r2SCAN+rVV10 gives SiH3Cl adsorbed on Si(110), with one H on each top Si atom (1.25 nm² cell) (remark: not checked against measurements) a molecular adsorption energy (negative if bound) of -0.21 eV.
transition-state theory on r2SCAN+rVV10 gives tetrakis(dimethylamido)hafnium adsorbed on amorphous WO3 with 4.1 OH per nm² (a model of tungsten's native oxide) (1.46 nm² cell, gas at 10 Pa) (remark: not checked against measurements; one patch of a glass that a learned potential made) a log10 of the equilibrium fractional coverage by the intact molecule, ignoring reactions (250 °C) of -0.5.